Simulation summary

PBEsol on HSE06 geometries run on wurtzite AlN, pair made of a N vacancy defect and a substitutional Li impurity at the Al site, charge 0, spin 1/2, about Cs symmetry, nucleus: Al with 4 N at 1.88 to 1.91 Å, 3.0 Å from the atom with the most spin, mean of 2 alike (remark: the isotropic part lacks core polarization) finished: isotropic hyperfine parameter a for ²⁷Al = 7.75 MHz, b(²⁷Al) = (A∥ − A_iso)/2 = 0.49 MHz
RPBE//rev-vdW-DF2 run on the reaction MoOCl4* → MoOCl3* + Cl* on Si-terminated Mo3Si(110) precovered with 5.9 CH3 per nm², 1.35 nm² cell (remark: the layer rearranges into a higher form than its reference, and a lower one may exist; no saddle, and the path may rise further) finished: highest energy on the proposed pathway, relative to the vapour-phase reactant = 0.77 eV
harmonic transition-state theory on RPBE//rev-vdW-DF2 run on the reaction CH3OH* → CH2OH* + H* on Ir(111) precovered with 7.8 CO per nm², 1.03 nm² cell (remark: the layer rearranges into a higher form than its reference, and a lower one may exist; the reactant is unbound in this method, so this means little) finished: lg(k_fwd/s⁻¹) at 200 °C = 1.0, lg(k_fwd/s⁻¹) at 300 °C = 3.0, lg(k_fwd/s⁻¹) at 400 °C = 4.4
HSE06 on r2SCAN geometries run on AlP (F-43m) with S on 6.25% of the P sites (1.5×10²¹ cm⁻³), periodic array of neutral dopants, at the undoped r2SCAN lattice, no spin-orbit coupling (remark: not checked against measurements) finished: energy shift of the top of the valence band on doping, with the cores of the host atoms lined up = -0.114 eV, spectral weight retained by the valence band edge = 95 %, sulfur character of the valence band edge = 1.7 %, CBM shift upon doping, with host-core alignment = -0.110 eV, spectral weight PKm(k) of the conduction band edge state = 99 %, S-projected weight of the conduction-band edge = 3.7 %
r2SCAN+rVV10 run on the (010) surface of non-polar orthorhombic (Pbcn) HfO2, with water at a chemical potential of -1.0 eV from a free molecule's energy at 0 K, lowest termination found (remark: not checked against measurements) finished: adsorbed water coverage = 7.8 H2O per nm²
HSE06-D3(BJ)//r2SCAN+rVV10 run on β-ZrF4(100), ligand transfer F* + Al(C2H5)3 → C2H5* + AlF(C2H5)2, which hands C2H5 to a top Zr atom (originally bonded to 6 F), 1.54 nm² cell (remark: not checked against measurements) finished: reactant adsorption energy before reaction (negative means binding) = -0.86 eV, ΔE from separated reactants to adsorbed products, prior to desorption = -1.76 eV, overall reaction energy for the lowest-energy surface structure found, separated reactants to separated products = -0.12 eV
PBEsol run on bare Rh(111), band of the Rh-O stretch of O bonded to Mo and Rh (2 modes per cell) at the reacting site before the step MoO2Cl* → MoO2* + Cl* (earlier: MoO2Cl2 dissociates at its bond to Cl), 1.0 nm² cell (remark: not checked against measurements) finished: IR intensity per cell with the field normal to the surface = 1.2 km/mol
RPBE//rev-vdW-DF2 run on reaction Ru(cod)(CO)3(g) + 9/16 chd(g) → Ru(s) + 0.9062 cod(g) + 15/16 C6H6(g) + 3/2 CO2(g), chd: 1,3-cyclohexadiene, cod: 1,5-cyclooctadiene (remark: this method missed its lab check, putting depositions too far uphill) finished: electronic energy of reaction = -1.52 eV, reaction Gibbs energy at 200 °C with all gaseous species at partial pressures of 1 bar = -2.61 eV, reaction Gibbs energy at 300 °C with all gaseous species at partial pressures of 1 bar = -2.83 eV, reaction Gibbs energy at 400 °C with all gaseous species at partial pressures of 1 bar = -3.04 eV